First-principles data

We ran LAK on r²SCAN geometries on a Zn atom (bonded to 4 O at 1.91 to 2.09 Å) in low-density non-crystalline InGaZnO4 (mass density 5.24 g/cm³) (defect-free, melt-quenched sample 4) (remark: such values missed their lab check; a learned potential made the glass) and found that its ⁶⁷Zn NMR quadrupolar coupling parameter C_Q is 17.6 MHz.